PtFe₂ in Fm-3m, #225 by TM -> net magnetic moment μ 2.21 Bohr magnetons per atom